Calculations on the 119Sn Mössbauer spectrum of MgSnTeO6 in P-31c with r²SCAN yield a Sn isomer shift δ (vs. CaSnO₃ or SnO₂) of -0.01 mm/s, a quadrupole splitting (QS) at the Sn site of 0.01 mm/s, an EFG Vzz (Sn) of -0.152 ×10²¹ V/m² and an electric field gradient asymmetry η at the tin nucleus of 0.00.

Calculations on the 119Sn nuclear gamma resonance (NGR) spectrum of Ni₂PtSn in P4/mmm with r²SCAN yield a Sn isomer shift δ (vs. CaSnO₃ or SnO₂) of 1.38 mm/s, a quadrupole splitting (QS) at the Sn site of -0.05 mm/s, an EFG Vzz (Sn) of 0.59 ×10²¹ V/m² and an electric field gradient asymmetry η at the tin nucleus of 0.00.

Calculations on the 119Sn nuclear gamma resonance (NGR) spectrum of C₂₀H₁₅AuN₂Sn in C2/c with r2SCAN+rVV10 yield a Sn isomer shift δ (vs. CaSnO₃ or SnO₂) of 1.29 mm/s, a quadrupole splitting (QS) at the Sn site of -3.91 mm/s, an EFG Vzz (Sn) of 47.2 ×10²¹ V/m² and an electric field gradient asymmetry η at the tin nucleus of 0.00.

With r2SCAN+rVV10, we obtain for the 119Sn nuclear gamma resonance (NGR) spectrum of TlSn₂Br₆ in C2/m a Sn isomer shift δ (vs. CaSnO₃ or SnO₂) of 3.08 mm/s, a quadrupole splitting (QS) at the Sn site of 0.50 mm/s, an EFG Vzz (Sn) of -5.88 ×10²¹ V/m² and an electric field gradient asymmetry η at the tin nucleus of 0.39.

With r²SCAN, we obtain for the 119Sn Mössbauer spectrum of TlPuSn2I8 in P2/m a Sn isomer shift δ (vs. CaSnO₃ or SnO₂) of 4.01 mm/s, a quadrupole splitting (QS) at the Sn site of 0.26 mm/s, an EFG Vzz (Sn) of -3.03 ×10²¹ V/m² and an electric field gradient asymmetry η at the tin nucleus of 0.47.

With r2SCAN+rVV10, we obtain for the 119Sn nuclear gamma resonance (NGR) spectrum of La₂SnSe in Cmcm a Sn isomer shift δ (vs. CaSnO₃ or SnO₂) of 1.97 mm/s, a quadrupole splitting (QS) at the Sn site of 1.42 mm/s, an EFG Vzz (Sn) of -16.8 ×10²¹ V/m² and an electric field gradient asymmetry η at the tin nucleus of 0.34.

Calculations on the 119Sn nuclear gamma resonance (NGR) spectrum of Hf₃SnN₂ in P6₃/mmc with r²SCAN yield a Sn isomer shift δ (vs. CaSnO₃ or SnO₂) of 1.95 mm/s, a quadrupole splitting (QS) at the Sn site of 2.10 mm/s, an EFG Vzz (Sn) of -25.4 ×10²¹ V/m² and an electric field gradient asymmetry η at the tin nucleus of 0.00.

Calculations on the 119Sn Mössbauer spectrum of BaZn2SnBi in P4/nmm with r2SCAN+rVV10 yield a Sn isomer shift δ (vs. CaSnO₃ or SnO₂) of 1.79 mm/s, a quadrupole splitting (QS) at the Sn site of -0.04 mm/s, an EFG Vzz (Sn) of 0.49 ×10²¹ V/m² and an electric field gradient asymmetry η at the tin nucleus of 0.00.

Calculations on the 119Sn Mössbauer spectrum of YNi2Sn2 in I4/mmm with r²SCAN yield a Sn isomer shift δ (vs. CaSnO₃ or SnO₂) of 1.68 mm/s, a quadrupole splitting (QS) at the Sn site of -1.00 mm/s, an EFG Vzz (Sn) of 12.1 ×10²¹ V/m² and an electric field gradient asymmetry η at the tin nucleus of 0.00.

With r²SCAN, we obtain for the 119Sn nuclear gamma resonance (NGR) spectrum of SrMg₂AuSn in I4mm a Sn isomer shift δ (vs. CaSnO₃ or SnO₂) of 1.91 mm/s, a quadrupole splitting (QS) at the Sn site of -1.03 mm/s, an EFG Vzz (Sn) of 12.4 ×10²¹ V/m² and an electric field gradient asymmetry η at the tin nucleus of 0.00.

With r²SCAN, we obtain for the 119Sn nuclear gamma resonance (NGR) spectrum of Mg₈SnBi₂ in C2/m a Sn isomer shift δ (vs. CaSnO₃ or SnO₂) of 2.14 mm/s, a quadrupole splitting (QS) at the Sn site of -0.67 mm/s, an EFG Vzz (Sn) of 7.98 ×10²¹ V/m² and an electric field gradient asymmetry η at the tin nucleus of 0.18.

With r²SCAN, we obtain for the 119Sn Mössbauer spectrum of Li5SnAs3 in C2/c a Sn isomer shift δ (vs. CaSnO₃ or SnO₂) of 1.88 mm/s, a quadrupole splitting (QS) at the Sn site of 1.25 mm/s, an EFG Vzz (Sn) of -13.5 ×10²¹ V/m² and an electric field gradient asymmetry η at the tin nucleus of 0.89.

Calculations on the 119Sn nuclear gamma resonance (NGR) spectrum of USnSe₃ in P2₁/m with r2SCAN+rVV10 yield a Sn isomer shift δ (vs. CaSnO₃ or SnO₂) of 3.57 mm/s, a quadrupole splitting (QS) at the Sn site of 0.71 mm/s, an EFG Vzz (Sn) of -8.55 ×10²¹ V/m² and an electric field gradient asymmetry η at the tin nucleus of 0.11.

With r2SCAN+rVV10, we obtain for the 119Sn nuclear gamma resonance (NGR) spectrum of SrMgSnBr₆ in P4₂nm a Sn isomer shift δ (vs. CaSnO₃ or SnO₂) of 4.26 mm/s, a quadrupole splitting (QS) at the Sn site of 0.14 mm/s, an EFG Vzz (Sn) of -1.70 ×10²¹ V/m² and an electric field gradient asymmetry η at the tin nucleus of 0.37.

With r2SCAN+rVV10, we obtain for the 119Sn nuclear gamma resonance (NGR) spectrum of Cs₃Bi₃SnS₈ in R-3m a Sn isomer shift δ (vs. CaSnO₃ or SnO₂) of 1.08 mm/s, a quadrupole splitting (QS) at the Sn site of -0.12 mm/s, an EFG Vzz (Sn) of 1.46 ×10²¹ V/m² and an electric field gradient asymmetry η at the tin nucleus of 0.00.

With r2SCAN+rVV10, we obtain for the 119Sn nuclear gamma resonance (NGR) spectrum of RhSnS₄ in C2/m a Sn isomer shift δ (vs. CaSnO₃ or SnO₂) of 1.45 mm/s, a quadrupole splitting (QS) at the Sn site of 0.55 mm/s, an EFG Vzz (Sn) of -5.84 ×10²¹ V/m² and an electric field gradient asymmetry η at the tin nucleus of 0.94.

Calculations on the 119Sn nuclear gamma resonance (NGR) spectrum of Mg₂SnSiN₄ in I-42m with r²SCAN yield a Sn isomer shift δ (vs. CaSnO₃ or SnO₂) of 0.98 mm/s, a quadrupole splitting (QS) at the Sn site of -0.85 mm/s, an EFG Vzz (Sn) of 10.2 ×10²¹ V/m² and an electric field gradient asymmetry η at the tin nucleus of 0.00.

With r²SCAN, we obtain for the 119Sn nuclear gamma resonance (NGR) spectrum of YPt₇Sn₂Ge₂ in I4/mmm a Sn isomer shift δ (vs. CaSnO₃ or SnO₂) of 2.10 mm/s, a quadrupole splitting (QS) at the Sn site of 0.10 mm/s, an EFG Vzz (Sn) of -1.23 ×10²¹ V/m² and an electric field gradient asymmetry η at the tin nucleus of 0.00.

Calculations on the 119Sn nuclear gamma resonance (NGR) spectrum of Pt₇SnSi₂ in I4/mmm with r²SCAN yield a Sn isomer shift δ (vs. CaSnO₃ or SnO₂) of 1.30 mm/s, a quadrupole splitting (QS) at the Sn site of -0.22 mm/s, an EFG Vzz (Sn) of 2.63 ×10²¹ V/m² and an electric field gradient asymmetry η at the tin nucleus of 0.00.

Calculations on the 119Sn Mössbauer spectrum of NaSn2SbBr8 in P2/m with r2SCAN+rVV10 yield a Sn isomer shift δ (vs. CaSnO₃ or SnO₂) of 4.13 mm/s, a quadrupole splitting (QS) at the Sn site of 0.29 mm/s, an EFG Vzz (Sn) of -3.31 ×10²¹ V/m² and an electric field gradient asymmetry η at the tin nucleus of 0.64.

Calculations on the 119Sn nuclear gamma resonance (NGR) spectrum of half-Heusler TaCoSn in F-43m with r²SCAN yield a Sn isomer shift δ (vs. CaSnO₃ or SnO₂) of 1.37 mm/s and a quadrupole splitting (QS) at the Sn site of 0.00 mm/s.

With r2SCAN+rVV10, we obtain for the 119Sn Mössbauer spectrum of Sn2Bi2Po5 in P-3m1 a Sn isomer shift δ (vs. CaSnO₃ or SnO₂) of 3.38 mm/s, a quadrupole splitting (QS) at the Sn site of -0.01 mm/s, an EFG Vzz (Sn) of 0.176 ×10²¹ V/m² and an electric field gradient asymmetry η at the tin nucleus of 0.00.

With r2SCAN+rVV10, we obtain for the 119Sn nuclear gamma resonance (NGR) spectrum of Ac₃SnN in Pm-3m a Sn isomer shift δ (vs. CaSnO₃ or SnO₂) of 1.79 mm/s and a quadrupole splitting (QS) at the Sn site of 0.00 mm/s.

Calculations on the 119Sn nuclear gamma resonance (NGR) spectrum of Y₂Sc₂Sn₂C in I4/mmm with r²SCAN yield a Sn isomer shift δ (vs. CaSnO₃ or SnO₂) of 1.75 mm/s, a quadrupole splitting (QS) at the Sn site of 0.11 mm/s, an EFG Vzz (Sn) of -1.38 ×10²¹ V/m² and an electric field gradient asymmetry η at the tin nucleus of 0.00.